DFT results

r2SCAN+rVV10 shifted to the HSE06 gap gives CH4LiO3P [P21/c] a n (λ = 589 nm, E at 31° to c) of 1.52, a real part of the refractive index at 589 nm with the electric field 38° off the a axis of 1.53 and a refractive index for 589 nm light polarised parallel to the b-axis of 1.55.
r2SCAN shifted to the HSE06 gap gives orthorhombic TiCdNa2F8 [Cmmm] an a-axis refractive index at 589 nm of 1.52, a refractive index for 589 nm light polarised parallel to the b-axis of 1.47 and a refractive index at 589 nm for light polarized along c of 1.52.
r2SCAN+U+rVV10 shifted to the HSE06 gap predicts that Cs2NiI4 [Cmmm] has an a-axis refractive index at 589 nm of 2.14, a refractive index for 589 nm light polarised parallel to the b-axis of 2.11 and a refractive index at 589 nm for light polarized along c of 1.75.
r2SCAN+rVV10 shifted to the HSE06 gap gives triclinic IrKHCl6 [P1] a n (λ = 589 nm, E at 23° to c) of 1.16, a RI at 589 nm (vibration direction 62° from b) of 1.21 and a real part of the refractive index at 589 nm with the electric field 31° off the a axis of 1.84.
r2SCAN shifted to the HSE06 gap predicts that Hf15SiO32 [P1] has a RI at 589 nm (vibration direction 39° from b) of 2.04, a real part of the refractive index at 589 nm with the electric field 42° off the a axis of 2.09 and a refractive index n for 589 nm light polarised almost normal to the a–b plane of 2.10.
r2SCAN+rVV10 shifted to the HSE06 gap gives orthorhombic Gd2BaTe4 [Pnma] an a-axis refractive index at 589 nm of 3.20, a refractive index for 589 nm light polarised parallel to the b-axis of 3.35 and a refractive index at 589 nm for light polarized along c of 3.30.
r2SCAN shifted to the HSE06 gap predicts that CsNaMgO2 [C2/c] has a refractive index for 589 nm light polarised parallel to the b-axis of 1.77, a n (λ = 589 nm, E at 17° to c) of 1.78 and a real part of the refractive index at 589 nm with the electric field 12° off the a axis of 1.80.
r2SCAN+rVV10 shifted to the HSE06 gap predicts that monoclinic GaTl2KI4 [P2/m] has a real part of the refractive index at 589 nm with the electric field 9° off the a axis of 2.45, a refractive index for 589 nm light polarised parallel to the b-axis of 2.46 and a refractive index n for 589 nm light polarised almost normal to the a–b plane of 2.48.
r2SCAN shifted to the HSE06 gap + SOC gives NaSr2BiS4 [Imma] an a-axis refractive index at 589 nm of 2.94, a refractive index for 589 nm light polarised parallel to the b-axis of 2.79 and a refractive index at 589 nm for light polarized along c of 3.12.
r2SCAN+rVV10 shifted to the HSE06 gap predicts that hexagonal Ag2Ba2SbP [P-6m2] has an ordinary index no at 589 nm (E ⊥ c) of 5.11 and a refractive index at 589 nm for light polarized along c of 3.75.
r2SCAN shifted to the HSE06 gap predicts that monoclinic AmFr4O5 [C2] has a refractive index for 589 nm light polarised parallel to the b-axis of 1.92, a real part of the refractive index at 589 nm with the electric field 65° off the a axis of 2.01 and a n (λ = 589 nm, E at 21° to c) of 2.07.
r2SCAN+rVV10 shifted to the HSE06 gap gives monoclinic CeK3Br7 [Cm] a refractive index n for 589 nm light polarised almost normal to the a–b plane of 1.71, a real part of the refractive index at 589 nm with the electric field 3° off the a axis of 2.01 and a refractive index for 589 nm light polarised parallel to the b-axis of 2.03.
r2SCAN shifted to the HSE06 gap + SOC gives orthorhombic Bi2GaRbCs2 [Ibam] an a-axis refractive index at 589 nm of 2.83, a refractive index for 589 nm light polarised parallel to the b-axis of 2.73 and a refractive index at 589 nm for light polarized along c of 3.13.
r2SCAN+U shifted to the HSE06 gap gives C-type chromium metaphosphate a refractive index for 589 nm light polarised parallel to the b-axis of 1.65, a real part of the refractive index at 589 nm with the electric field 53° off the a axis of 1.66 and a n (λ = 589 nm, E at 16° to c) of 1.68.
r2SCAN+rVV10 shifted to the HSE06 gap predicts that CeCu2Cl6 [R3] has an ordinary index no at 589 nm (E ⊥ c) of 2.89 and a refractive index at 589 nm for light polarized along c of 3.04.
r2SCAN shifted to the HSE06 gap predicts that tetragonal ScSrS2F [P4/mmm] has an ordinary index no at 589 nm (E ⊥ c) of 2.52 and a refractive index at 589 nm for light polarized along c of 2.05.